Calculated properties

Q: What does harmonic transition-state theory on r2SCAN+rVV10//rev-vdW-DF2 give for Al(N(CH₃)₂)2Cl* → Al(N(CH₃)₂)2* + Cl* on the Al-terminated θ-CuAl₂(001) surface (remark: the same calculation in rev-vdW-DF2 missed its lab check on barriers)?
A: The base-10 logarithm of the forward reaction rate constant in s⁻¹ at 200 °C is 2.6, the base-10 logarithm of the forward reaction rate constant in s⁻¹ at 300 °C is 4.7, the base-10 logarithm of the forward reaction rate constant in s⁻¹ at 400 °C is 6.1, the lg(k_rev/s⁻¹) at 300 °C, site-normalised, unit coverages is 10.1 and the log10 of the reactive sticking coefficient at 300 °C is 0.0.

Task: estimate the PBE0-D3(BJ) on r2SCAN+rVV10 geometries result for the reaction Si-C + H2O → Si-OH + H-C of one molecule with one Si-C bond in SiOCN (amorphous, 11 at% H, model formula Si₄₀O₄₀N₁₈C₁₀H₁₄) (one typical site, d(Si–C) = 1.86 Å, ∠Si–C–X = 109°, 110° and 112° to this bond, attacked Si coordination 2 O + 1 N + 1 C, leaving C coordination 2 H + 2 Si) (remark: the same calculation in r2SCAN+rVV10 missed its lab check on reaction energies; the glass is a bond-switching model).
Answer: energy of the product minus that of the free molecule plus the empty glass -0.16 eV

Task: estimate the ωB97X-D3(BJ) result for gaseous Ge(OMe)3 (name: trimethoxogermanium).
Answer: Hirshfeld charge on Ge 0.48 e, Hirshfeld charge per OMe ligand -0.16 e, Ge Hirshfeld spin population 0.60 and ρ_spin(Hirshfeld) per OMe ligand 0.13

Q: What does r2SCAN ΔSCF give for a metal with a share of the trapped electrons at an O vacancy (charge 0) in amorphous phase of InGaZnO₄ (270 K/ps quench) (remark: not checked against measurements; a learned potential made the glass; some sites may ionize in a larger cell; some sites aren't minima in HSE06; some sites include a lasting rearrangement of the glass)?
A: The site-averaged Ga 2p CLS (20 Ga sites, site BE minus mean Ga BE in the defect-free film) is -0.43 eV, the lowest shift in Ga 2p core-electron binding energy (ΔCEBE) among 20 gallium sites, measured from the gallium mean in the defect-free film is -0.90 eV, the Ga 2p chemical shift with respect to the average Ga 2p binding energy in the defect-free film, highest of 20 sites where that atom is gallium is 0.08 eV, the 1σ scatter in ΔEB(Ga 2p) over 20 sites where the atom is Ga is 0.27 eV, the ΔEB(Ga 2p) relative to the Ga average in the defect-free film (mean of the 16 sites coordinated to 3 O) is -0.48 eV and the ΔEB(Ga 2p) relative to the Ga average in the defect-free film (mean of the 4 sites coordinated to 4 O) is -0.22 eV.

Q: What does HSE06 give for boron-doped wurtzite AlN (12.5% of cation sites) (zero pressure, one Al₄₂B₆N₄₈ SQS, single-domain state) (remark: not checked against measurements)?
A: The elastic constant C11 is 430 GPa, the elastic constant C12 is 147 GPa, the elastic constant C13 is 118 GPa, the elastic constant C33 is 405 GPa and the elastic constant C44 is 130 GPa.

Task: estimate the r2SCAN+rVV10//rev-vdW-DF2 result for Cu(111): H₂* → 2 H* (remark: the same calculation in rev-vdW-DF2 missed its lab check).
Answer: activation energy (Ea) relative to the adsorbed reactant state 0.33 eV and ETS − E(gas-phase reactant) 0.29 eV

Q: What does r2SCAN give for an added Zr atom in a-Ta₄N₅ (initially placed in the largest voids and relaxed, averaged over sites) (remark: a learned potential made the glass)?
A: The q_Bader(Zr) at the energy minimum is 1.97 e, the Bader volume of Zr at rest is 11.9 Å^3, the on-site magnetic moment of zirconium in its relaxed configuration is 0.0 μB and the shortest Zr–X distance (X = any atom), relaxed geometry is 2.16 Å.

Q: What does r2SCAN with semicore states give for a Ga atom (bonded to 4 O at 1.81 to 1.95 Å) in amorphous oxide with a metal composition of In:Ga:Zn = 1:3:6 (defect-free, melt-quenched sample 4) (remark: such values missed their lab check; a learned potential made the glass)?
A: The C_Q (e²qQ/h) of ⁷¹Ga is 26.8 MHz.

Task: estimate the r2SCAN+rVV10 result for HfCp2Cl2 adsorbed on β-Si3N4(0001) with 6.0 NH2 and 6.0 NH per nm² (coverage 0.67 per nm², intact).
Answer: surface deformation energy 0.10 eV, adsorbate distortion energy 0.03 eV, interaction energy between the deformed adsorbate and the deformed surface -0.90 eV and nonlocal correlation contribution to the adsorption energy (dispersion) -0.46 eV

Task: estimate the r2SCAN result for Ptᵢ migration in β-gallium oxide [C2/m] (path: the lowest for long-range travel along one line, charge +2) (remark: a rival form or path lies close; not checked against measurements).
Answer: activation energy for migration under hydrostatic strain, volume change -1.5% 1.179 eV, activation energy for migration under hydrostatic strain, volume change +1.5% 1.169 eV, activation energy for migration under -2% biaxial strain in the (001) plane 1.272 eV, activation energy for migration under +2% biaxial strain in the (001) plane 1.124 eV, migration energy at -1% strain under uniaxial stress along [100] 1.133 eV and migration energy at +1% strain under uniaxial stress along [100] 1.215 eV

Task: estimate the r2SCAN+rVV10 result for amorphous Al2O3 (over 5 cells of 110 atoms) (remark: a learned potential made the glass).
Answer: density 3.18 g/cm³

Task: estimate the r2SCAN on HSE06 geometries result for Pt at an interstitial site (Ptᵢ) in alpha-quartz silica [P3₂21] (charge +1, spin 1/2, about C2 symmetry, nucleus: Si with 4 O at 1.59 to 1.67 Å, 2.78 Å from the atom with the most spin, mean of 2 alike) (remark: the isotropic part lacks core polarization).
Answer: isotropic hyperfine interaction with the ²⁹Si nucleus 3.24 MHz and b(²⁹Si) (A∥ = a + 2b) -0.43 MHz

Task: estimate the RPBE//rev-vdW-DF2 result for the reaction cyclo[CH(SiH)CHCHCHCH]* → (Cp)* + SiH* on Si-terminated NbSi2(10-12).
Answer: activation energy (Ea) relative to the adsorbed reactant state 0.35 eV

Q: What does ωB97M-V/C-PCM//B3LYP-D4 give for the reaction of the SiO₂ model cluster Si(OH)F₂-OSiH₃ with HF₂⁻ and NH₄⁺ in water that breaks the Si–O bond (3 more waters included explicitly, 1 mol dm⁻³ etchant with its components already associated, proceeds associatively) (remark: this method missed its lab check)?
A: The ΔG of adduct intermediate IM4 with respect to the separate reactants at 25 °C is 4.8 kJ/mol, the G_rel of the 5th TS (Si-O bond scission, T = 25 °C, referenced to separated reactants) is 7.5 kJ/mol and the Gibbs free energy of the product complex relative to the separated reactants at 25 °C is -11.6 kJ/mol.

Task: estimate the r2SCAN result for a free-standing [110] NW (diameter 0.78 nm) of scandium trialuminide [Pm-3m] (Al₁₂Sc₄ per period, 16 atoms in total) (remark: magnetic here, unlike the bulk, perhaps spuriously; functionals differ widely on its moments; its moments gain little, and may vanish with more k-points).
Answer: largest local magnetic moment on any atom 0.17 μB, lowest site magnetic moment (largest moment taken as positive) -0.01 μB and Σμ_i over all atoms in the 16-atom cell 0.62 μB

Q: What does detailed balance with unit sticking on rev-vdW-DF2 give for I(ads) on tetragonal WSi₂(112), Si-terminated (remark: this method missed its lab check on binding energies)?
A: The log10 of the thermal desorption rate constant k_des in s⁻¹ at 200 °C is -14.9, the log10 of the thermal desorption rate constant k_des in s⁻¹ at 300 °C is -9.9 and the log10 of the thermal desorption rate constant k_des in s⁻¹ at 400 °C is -6.4.

Q: What does rev-vdW-DF2 give for SiH3CH2CHCH2 adsorbed on Si-terminated PtSi(011) (axes b < a < c) (remark: this method missed its lab check)?
A: The Ead (negative = bound) is -1.70 eV and the formation energy referenced to gas-phase CH₄, SiH₄ and H₂ is 1.34 eV.

Q: What does B2GP-PLYP-D3(BJ)//ωB97X-D3(BJ) give for gas-phase negative ion formation via e⁻ + SiF(OH)₃ → Si(OH)₃ + F⁻ (remark: not checked against measurements)?
A: The thermodynamic threshold (T = 0 K) is 3.63 eV.

Task: estimate the RPBE-D3//r2SCAN+rVV10 result for SiH(NMe2)3 adsorbed on amorphous HfO2 with 6.7 OH per nm² (adsorbed without dissociation, 0.84/nm²) (remark: not checked against measurements; one small patch, and a learned potential made the glass).
Answer: energy of adsorption, negative when adsorption is favorable -1.24 eV

Task: estimate the ωB97M(2)//PBE0-D3(BJ) result for the gas-phase reaction MoOCl4 + HF → MoOFCl3 + HCl (remark: not checked against measurements; the barrier from the reactants' complex may be much higher).
Answer: apparent enthalpy barrier of the single step at 298 K, relative to infinitely separated reactants 22.0 kJ/mol

Task: estimate the LAK on r2SCAN geometries result for an In atom (neighbours O at 2.09, 2.11, 2.16, 2.17 and 2.58 Å; nearest metal In at 2.90 Å; 3.7 Å from the defect) at an O vacancy holding one H (charge 0; as H on metal; the missing O was bonded to 2 In and 2 Ga; nearest metals Ga at 2.0 Å, In at 2.3 Å, Ga at 2.4 Å, In at 2.4 Å and Ga at 3.4 Å) in indium gallium oxide (amorphous, 3 In per 1 Ga) (remark: a learned potential made the glass; it may ionize in a larger cell; this form is never the stable one in HSE06).
Answer: Ns↑ − Ns↓ in the atom's PAW sphere 0.045 electrons, atomic p spin population (PAW sphere) 0.047 electrons and net spin of d character in the atom's projector augmented-wave sphere 0.013 electrons

Task: estimate the PBE0-D3(BJ)//ωB97X-D3(BJ) result for the gas-phase ligand-exchange reaction SiCl(CH₃)₃ + AlCl₃ → SiCl₂(CH₃)₂ + Al(CH₃)Cl₂ (remark: not checked against measurements).
Answer: ΔH_rxn at 298 K 37.4 kJ/mol

Q: What does PBE0-D3(BJ)/SMD//B3LYP-D4 give for Ge–Ge bond rupture on H₂O attack in aqueous medium (germanium represented by the cluster GeH(GeH₃)(OH)–GeH₃) (3 additional explicit water molecules, pure water, direct pathway without an adduct) (remark: this method missed its lab check)?
A: The free energy of the pre-reaction complex with respect to the isolated reactants at 25 °C is 8.8 kJ/mol, the ΔG‡ of the first step (concerted Ge–O formation and Ge–Ge cleavage) measured from the separated reactants at 25 °C is 141.6 kJ/mol, the G_rel of the intermediate after bond scission and attachment of a new group to the center (25 °C, reference: separated reactants) is 125.0 kJ/mol and the Gibbs free energy of the product complex relative to the separated reactants at 25 °C is 22.3 kJ/mol.

Task: estimate the r2SCAN result for Nb substituting for Ru at the unstable stacking fault for 1/3[1-100] slip on (0001) in ruthenium [P6₃/mmc].
Answer: QTAIM charge of Nb in the site adjacent to the fault plane 1.29 e, nearest-neighbour distance of Nb at the site closest to the fault plane 2.66 Å, QTAIM charge of Nb at a site remote from the fault 1.32 e, shortest interatomic distance to Nb at a site far from the fault 2.675 Å and relaxation volume far from the fault 4.0 Å^3

Q: What does harmonic transition-state theory on rev-vdW-DF2 give for the reaction BHBr* → BBr* + H* on Mo(321) (remark: this method missed its lab check on barriers; the barrier may be too low, as DFT didn't follow the whole path)?
A: The base-10 logarithm of the forward reaction rate constant in s⁻¹ at 200 °C is 9.0, the base-10 logarithm of the forward reaction rate constant in s⁻¹ at 300 °C is 9.7, the base-10 logarithm of the forward reaction rate constant in s⁻¹ at 400 °C is 10.2 and the lg(k_rev/s⁻¹) at 300 °C, site-normalised, unit coverages is 3.3.

Task: estimate the PBEsol result for polar orthorhombic HfO₂ (space group 29) with cation-site In at 6.25% and compensating O vacancies on 1.56% of the O sublattice (σ = 0, one Hf₃₀In₂O₆₃ SQS supercell, coherent polarization reversal with polar/spacer layer exchange) (remark: not checked against measurements; another path to the same state is lower).
Answer: ferroelectric switching barrier 91.8 meV per formula unit

Task: estimate the ωB97M-V//ωB97X-D3(BJ) result for gaseous CHBr (name: bromomethylene) (remark: a ground state's spin is unsure).
Answer: VIE 9.59 eV and adiabatic ionisation potential (AIP) 8.99 eV

Q: What does ωB97M-V//r2SCAN+rVV10 give for the reaction AlCH3(g) → AlCH3* (adsorption of a growth species) on H-passivated GaN(0001) (H-covered to 0.75 monolayer, 1.05 nm² periodic surface cell) (remark: not checked against measurements)?
A: The adsorption energy E(surface + adsorbate) − E(surface) − E(free adsorbate) is -2.66 eV.

Q: What does r2SCAN give for a Ga atom (with a share of the trapped electrons; neighbours O at 1.89, 1.90 and 1.93 Å; nearest metal In at 2.61 Å; 1.55 Å from the defect) at an O vacancy (charge 0; the missing O was bonded to 1 In and 2 Ga; nearest metals In at 1.1 Å, Ga at 1.5 Å, Ga at 3.2 Å, Ga at 3.3 Å and Ga at 3.4 Å) in amorphous oxide with a metal composition of In:Ga:Zn = 1:4:1 (remark: such values missed their lab check; a learned potential made the glass; includes a lasting rearrangement of the glass)?
A: The C_Q (e²qQ/h) of ⁷¹Ga is -11.8 MHz and the asymmetry parameter of the nuclear quadrupole interaction is 0.28.

Q: What does HSE06 give for interstitial H in amorphous In2O3 (180-atom sample no. 6, Fermi level at the conduction band minimum, against ½H2) (remark: a learned potential made the glass; not checked against measurements)?
A: The defect formation energy at the lowest-energy site, q = +1 is -1.64 eV and the E_form at the most stable site (q = -1, hydride only for q = -1) is 0.91 eV.

Task: estimate the r2SCAN+rVV10 on rescaled rev-vdW-DF2 geometries result for inward migration of oxygen at the Al/Ir-terminated (110) surface of IrAl (adsorbed oxygen at 9.8 atoms per nm² (5 per cell), only the most loosely bound atom leaving the adlayer, from its most favorable surface site to its most favorable site at most 2.15 Å below the surface) (remark: not checked against measurements; the saddle leads to a state with another adatom moved).
Answer: overall barrier height excluding zero-point energy 2.18 eV

Q: What does HSE06 give for ThCr2Si2-type BaRh₂As₂ (r²SCAN geometry)?
A: The Fermi velocity averaged over the Fermi surface is 6.51 ×10⁵ m/s.